formula, method, distance to the nearest Zn atom at the step's foot [angstrom], Bader charge at the foot of the step [e], size of the Hirshfeld local spin moment at the step foot [μB]
isolated In adatom at the A-type step (square microfacet) of Zn(0001), r²SCAN+rVV10, 2.77, 0.20, 0.00